Calculated properties

r²SCAN run on substitutional iron (Fe_Ga) with additional hydrogen near the a-HfO2/a-InGaZnO4 heterointerface, 2.9 Å into the amorphous InGaZnO4 from interface 1 (remark: one site in one model; not checked against measurements) finished: ΔE_pass relative to H2 molecules, EF at mid-gap of a-InGaZnO4 (negative = exothermic) = -1.40 eV
harmonic transition-state theory on r2SCAN+rVV10//rev-vdW-DF2 run on the reaction SiBrN(CH3)2* → SiN(CH3)2* + Br* on Si-terminated ZrSi2(021) (axes c < a < b) (remark: the same calculation in rev-vdW-DF2 missed its lab check on barriers; the barrier may be too low, as DFT didn't follow the whole path) finished: log10 of the forward rate coefficient in s⁻¹ at 200 °C = 10.1, log10 of the forward rate coefficient in s⁻¹ at 300 °C = 10.5, log10 of the forward rate coefficient in s⁻¹ at 400 °C = 10.8, log10 of the backward rate constant in site⁻¹ s⁻¹ at 300 °C and unit coverages = 2.5
DD-PBE0 run on F on O's site in amorphous In-Ga-Zn oxide (In:Ga:Zn = 2:1:2), at an O site originally bonded to Zn at 2.00 Å, Zn at 2.10 Å, In at 2.15 Å, In at 2.18 Å, Fermi level at the conduction band minimum, against ½F2 and ½O2 (remark: a learned potential made the glass; not checked against measurements; one site in one model; includes a lasting rearrangement of the glass) finished: E^f (q = -1) = 1.39 eV
r²SCAN run on tantalum mononitride (space group P-6m2, No. 187), Sn interstitial (remark: not checked against measurements; it pushes an atom of N off its site) finished: Sn defect formation energy (reference: elemental bulk Sn) = 15.06 eV
r2SCAN + T-matrix and Boltzmann transport run on baddeleyite-type hafnium dioxide, substitutional Mn impurity at the Hf site, charge -2, 5 unpaired electrons, no free-carrier scattering, averaged over directions (remark: this method missed its lab check on dopants that give free carriers; the defect's scattering is probably a little low; leaves out scattering by the defect's spin or reorientation; the host's anharmonic force constants fit less well than usual) finished: lattice thermal conductivity (LTC) with 1 × 10^17 defects/cm^3 at T = 300 K = 13.0 W/(m K), phonon thermal conductivity at 300 K and a defect density of 1 × 10¹⁸ cm⁻³ = 13.0 W/(m K), kL (300 K, defect conc. 1e19 cm⁻³) = 12.8 W/(m K), lattice contribution to the thermal conductivity at 300 K with 1 × 10²⁰ defects per cm³ = 11.4 W/(m K), κph (T = 300 K, n_def = 1 × 10²¹ cm⁻³) = 6.73 W/(m K)
LAK ΔSCF on r2SCAN geometries run on amorphous In-Ga oxide (In:Ga = 1:2), Ga atom (with a share of the trapped electrons; neighbours O at 1.89, 1.93 and 1.96 Å; nearest metal Ga at 2.63 Å; 1.49 Å from the defect) at an O vacancy (charge 0; the missing O was bonded to 3 Ga; nearest metals Ga at 1.5 Å, Ga at 1.5 Å, Ga at 2.4 Å, Ga at 3.0 Å and Ga at 3.0 Å) (remark: not checked against measurements; a learned potential made the glass) finished: Ga 2p chemical shift in binding energy, referenced to the average of all Ga sites in the defect-free film = 0.17 eV
r2SCAN+rVV10 run on Ir(111), with a quarter layer of O in fcc hollows (2×2), band of the C-C stretch of CH bonded to two C and Ru (mixed with the bend of CH bonded to two C and Ru; the higher in wavenumber of 2 such; 4 modes per cell) at the reacting site after the step RuCp2 → C10H9Ru* + H* (RuCp2 dissociates at a C-H bond of a ring), 1.0 nm² cell (remark: such values missed their lab check in r2SCAN+rVV10; the product may have lower forms) finished: harmonic vibrational frequency of the band's lowest mode = 1366 cm⁻¹, highest harmonic frequency in the band = 1409 cm⁻¹
harmonic transition-state theory on RPBE//rev-vdW-DF2 run on the reaction CH2C(O)O* → CHC(O)O* + H* on Pt(111) finished: log10 of the forward rate coefficient in s⁻¹ at 200 °C = 9.9, log10 of the forward rate coefficient in s⁻¹ at 300 °C = 10.5, log10 of the forward rate coefficient in s⁻¹ at 400 °C = 11.0, log10 of the backward rate constant in site⁻¹ s⁻¹ at 300 °C and unit coverages = 7.2
ωB97M-V/C-PCM//B3LYP-D4 run on aqueous reaction with reactants HCl and Zn(OH)(SeH)(H2O)2 and products ZnCl(OH)(H2O)2 and SeH2, undissociated molecules at 1 mol/L in pure water, no explicit solvent (remark: checked against only a few measurements) finished: Gibbs free energy of reaction at 25 °C = -39.8 kJ/mol
harmonic transition-state theory on optB88-vdW//rev-vdW-DF2 run on cleavage of nitrogen from surface-bound CH2N(CH2)CH2CH2N, with CH2CH2N(CH2)CH2 and N both staying adsorbed, on Ni2Al3(10-11) terminated by aluminum (remark: the same calculation in rev-vdW-DF2 missed its lab check on barriers) finished: log10 of the forward rate coefficient in s⁻¹ at 200 °C = 0.9, log10 of the forward rate coefficient in s⁻¹ at 300 °C = 3.1, log10 of the forward rate coefficient in s⁻¹ at 400 °C = 4.7, log10 of the backward rate constant in site⁻¹ s⁻¹ at 300 °C and unit coverages = -4.7
DD-r2SCAN run on A-type lanthanum(III) oxide, substitutional Fe impurity at the La site, net spin 4 μB at charge -1 and 3 μB at charge -2 (remark: it has rearranged away from the named sites) finished: ΔQ in the one-dimensional configuration coordinate diagram (-1/-2) = 8.03 amu^½ Å, maximum ionic displacement between the -1 and -2 charge states = 0.92 Å
RPBE ΔSCF on r2SCAN+rVV10 geometries run on clean (111) surface of aluminum, W atom (bonded to 5 Cl, and to 4 Al of the surface) of intact adsorbed WCl5, coverage 0.91 per nm² (remark: its lab check passed, but had no case like this; may be in another magnetic state; its calibration, in a metal, may not carry over; less sure for a transition metal in a compound) finished: W 4f7/2 binding energy (referenced to the Fermi level, calibrated to one measured line) = 31.55 eV
r2SCAN with half a core hole run on amorphous phase of In-Ga-Zn-O with 2:1:3 cation stoichiometry, hydroxyl's O at interstitial H (charge +1) (remark: such values missed their lab check; a learned potential made the glass; some sites include a lasting rearrangement of the glass) finished: 1σ of the O K-edge XANES centroid (N = 29 sites) = 0.27 eV, O K-edge XAS centroid (528–548 eV, 1 eV broadening, calibrated to the measured ZnO peak), averaged over the 8 sites bonded to 2 In and 1 Zn = 539.81 eV, centroid of the O K-edge X-ray absorption spectrum between 528 and 548 eV, broadened by 1 eV, aligned to the experimental peak of ZnO and averaged over the 3 sites where O is coordinated by 3 In = 539.84 eV, O K-edge NEXAFS centroid position (528 to 548 eV, broadened by 1 eV, energy axis calibrated on the experimental ZnO peak, mean of the 5 absorbing sites with a first coordination shell of 1 In, 1 Ga and 1 Zn) = 540.11 eV, O K-edge XAS centroid (528–548 eV, 1 eV broadening, calibrated to the measured ZnO peak), averaged over the 5 sites bonded to 1 In and 2 Zn = 540.16 eV, centroid of the O K-edge X-ray absorption spectrum between 528 and 548 eV, broadened by 1 eV, aligned to the experimental peak of ZnO and averaged over the 5 sites where O is coordinated by 3 Zn = 540.23 eV
transition-state theory on HSE06-D3(BJ)//r2SCAN+rVV10 run on hydroxylated α-cristobalite SiO2(101) (single silanols, 4.9 OH/nm²), reaction Sn-O-H* + GaMe3 → Sn-O-GaMe2* + CH4 (next cycle's ligand exchange; following O-H* + SnCl4 → O-SnCl3* + HCl and then O-SnCl3* + H2O → O-SnCl2(OH)* + HCl and then O-SnCl2(OH)* + H2O → O-SnCl(OH)2* + HCl and then O-SnCl(OH)2* + H2O → O-Sn(OH)3* + HCl; the grafted Sn is bonded to one O and one OH of the surface), 1.63 nm² cell (remark: r2SCAN+rVV10 missed its lab check on barriers; the starting surface has a lower form) finished: log10(k/s⁻¹) from the adsorbed state at 300 °C = 5.8, log10(k/s⁻¹) from the adsorbed state at 400 °C = 6.7
r²SCAN run on amorphous phase of In-Ga-Zn-O with 3:2:1 cation stoichiometry, Ga atom (bonded to 4 O; 3.31 Å from the defect) at an O vacancy holding one H (charge -1; as H on metal; the missing O was bonded to 2 In, 1 Ga and 1 Zn; nearest metals Ga at 1.9 Å, Zn at 2.1 Å, In at 2.2 Å, In at 2.4 Å and In at 3.6 Å) (remark: not checked against measurements; a learned potential made the glass; it may ionize in a larger cell; metals trap two of the electrons, and in HSE06 such forms are almost never as stable as charge +1; without the cell's charged background, about 0.2 eV higher per unit of positive charge; with the core hole its sign may differ) finished: Ga 1s BE shift (initial state only) vs. mean Ga BE of the defect-free film = -0.04 eV, initial-state ΔBE(Ga 1s) vs. the same atom without the defect = 0.00 eV
r2SCAN with HSE06 band edges + a polaron self-interaction correction run on GaAl3P4 (space group P-43m), Sr on Al's site, an ordered alloy (remark: a charge may not be stable; such peaks were too low in GaN; this method missed its lab check on levels) finished: luminescence band maximum for radiative capture of an electron by the defect with charge 0 = 1.25 eV
RPBE//rev-vdW-DF2 run on Al adatom on Rh(111) precovered with 11.9 Al atoms per nm², 1.01 nm² cell (remark: the same calculation in rev-vdW-DF2 missed its lab check on clean surfaces; the surface itself rearranges; the layer rearranges into a higher form than its reference, and a lower one may exist; the search may have missed a lower arrangement of the layer) finished: formation energy relative to Al(s) = -0.50 eV, ΔΔE_ads vs. clean surface (positive = weaker binding) = 0.25 eV
HSE06 run on HfZrO4 (space group Pc), Au on Hf's site, polar orthorhombic phase, Hf and Zr in alternate (001) planes, charge 0, spin 1/2, about C1 symmetry, nucleus: Au with 5 O at 2.00 to 2.20 Å, part of the defect, 2.2 Å from the atom with the most spin (remark: transition-metal guests' couplings missed their lab check; the orbital term is left out, and may be large) finished: smallest-magnitude principal value of the ¹⁹⁷Au hyperfine tensor = 4.15 MHz, middle-magnitude ¹⁹⁷Au hyperfine A-tensor eigenvalue = -6.77 MHz, A(¹⁹⁷Au) principal value (largest in magnitude) = 46.3 MHz, ¹⁹⁷Au isotropic hyperfine coupling from core spin polarization = -54.6 MHz
RPBE on rescaled r2SCAN geometries run on Pd (space group Fm-3m), I migration by the interstitial mechanism (remark: not checked against measurements; run without spin, though r2SCAN would give the crystal moments; the small cell strains the interstitial, raising its energy; the small cell strains the saddle, raising its energy) finished: 3D migration energy barrier Em without zero-point correction = 0.51 eV, Em for 3D diffusion (incl. r2SCAN ZPE) = 0.50 eV
PBEsol run on rock-salt TaC (space group Fm-3m), interstitial He, in the lowest form on its migration path (remark: not checked against measurements) finished: principal value of the isotropic elastic dipole tensor, P (positive = expansive) = 11.5 eV
r2SCAN+rVV10 run on wurtzite-type AlN with magnesium substituted on 12.5% and germanium on 12.5% of the cation sites, stress-free, one quasi-random Al36Mg6Ge6N48 cell, lowest unconstrained path found for polarization reversal in 48 formula units finished: transition-state cell volume normalised by the number of cation sites = 21.84 Å³, saddle-point c/a ratio = 1.619, calculated energy gap (at the transition state) = 2.8 eV
rev-vdW-DF2 run on adsorbed AlCl3 on the Al/Sc-terminated (111) surface of Al3Sc at a cyclopentadienyl precoverage of 3.0 nm⁻², 2.03 nm² cell (remark: this method missed its lab check on clean surfaces; the surface itself rearranges; may include a further rebuilding of the surface; the clean surface's cell may differ in width) finished: ΔΔE_ads vs. clean surface (positive = weaker binding) = 0.37 eV
LAK on r2SCAN geometries run on iodine-doped ZnSe (F-43m) with a dopant concentration of 3.4×10²⁰ atoms/cm³ (1.56% of the selenium replaced), periodic array of neutral dopants, at the undoped r2SCAN lattice, no spin-orbit coupling (remark: not checked against measurements) finished: rms electron–defect scattering matrix element of the dopant multiplied by supercell volume Ω, for q = 0.48 Å⁻¹ at 0.94 eV from the conduction band edge = 35 eV Å³
r2SCAN+rVV10 run on otherwise unpassivated Si(001)-(2×1), reaction Ge2H5* → GeH2* + GeH3* (decomposition of an adsorbed fragment; the group's GeH3 moves to a surface Si atom that is two bonds from its site, and its Ge atom bonds to a surface Si atom that is three or more bonds from its site) at the two atoms of one dimer (Si-Ge2H5 and Si-H), 2.36 nm² cell (remark: not checked against measurements; other bonds change too; the reference surface relaxed to a lower form; the surface rearranged as it relaxed) finished: reaction energy, E(products) − E(reactants) = -0.28 eV
LAK on r2SCAN geometries run on amorphous phase of In-Ga-Zn-O with 2:3:1 cation stoichiometry, O atom (bonded to 1 In, 1 Ga and 1 Zn; 2.90 Å from the defect) at an O vacancy holding one H (charge -1; as H on metal; the missing O was bonded to 2 In, 1 Ga and 1 Zn; nearest metals In at 1.7 Å, Zn at 2.2 Å, Ga at 2.3 Å, In at 3.1 Å and Ga at 3.4 Å) (remark: such values missed their lab check; a learned potential made the glass; it may ionize in a larger cell; metals trap two of the electrons, and in HSE06 such forms are almost never as stable as charge +1) finished: C_Q (e²qQ/h) of ¹⁷O = 4.54 MHz
r2SCAN ΔSCF run on α-beryllia, substitutional B impurity at the Be site complexed with a Be vacancy defect, charge -1, atom: B with 4 O at 1.42 to 1.55 Å, part of the defect (remark: such values missed their lab check, which had only other elements) finished: B 1s XPS chemical shift vs. B on the Be site (q = +1) = -1.50 eV, initial-state contribution to the B 1s core-level shift relative to substitutional B on the Be site in charge state +1 = -1.53 eV, final-state contribution to the B 1s core-level shift relative to B on the Be site in charge state +1 = 0.03 eV
r2SCAN+rVV10 run on Br-adsorbed Ag(111) (θ = 3.5 Br/nm², initially adsorbate-free surface), reaction HBr(g) → Br(surface) + 1/2 H2(g), 0.86 nm² cell (remark: this method missed its lab check) finished: coverage-averaged reaction energy, 0 → this coverage = -1.45 eV
RPBE run on single Co adatom on a coherently strained Ta bilayer on a substrate of Mo(110) (remark: not checked against measurements; functionals disagree on its spin; the added element's arrangement is assumed) finished: lowest hopping diffusion barrier = 0.479 eV
r2SCAN on r2SCAN+rVV10 geometries run on unpassivated germanium (100) in the p(2×2) tilted-dimer structure, C atom (bonded to H and 2 C; C-C 1.36 to 1.48 Å) of intact adsorbed Pt(MeCp)Me3, coverage 0.78 per nm² (remark: partly dissociated, with a bond stretched by over 18%; at best metastable, as a reacted form is lower) finished: C Bader charge (ground state) = 0.00 e
r2SCAN+rVV10 on rev-vdW-DF2 geometries run on bare NiAl(110), ordered monolayer of the carboxylic acid C3H6O2 (R-COOH → RCOO* + ½ H2, R = ethyl), 3.46 molecules per nm², 2 per cell (remark: not checked against measurements) finished: SAM formation energy per molecule vs the unfunctionalized surface and gas-phase precursor (negative if exothermic) = -1.62 eV, work function of the bare surface = 4.88 eV
TASK run on interstitial hydrogen near the interfaces of SiO2 on the polar basal faces of 4H-SiC, 3.1 Å into the amorphous SiO2 from interface 2, the C face, (000-1), of 4H-SiC against SiO2, bonded to 1 O at charge +1, bonded to 1 O at charge -1 (remark: one site in one model; its rebonding leaves an atom further out short of a bond; the H stays a proton, with its electrons on the stack's own atoms; the same calculation in HSE06 missed its lab check) finished: 0/-1 CTL referenced to the 4H-SiC VBM = 1.57 eV
r²SCAN run on substitutional nitrogen (N_O) with additional hydrogen near the a-SiO2/a-InGaZnO4 heterointerface, 6.3 Å into the amorphous InGaZnO4 from interface 2 (remark: one site in one model; the glass itself may hold the carrier; the passivant doesn't stay bonded at the defect; includes a wider rearrangement of the stack; an unsure charge correction; the same calculation in HSE06 missed its lab check) finished: +6/+2 CTL referenced to the VBM of amorphous InGaZnO4 = 1.00 eV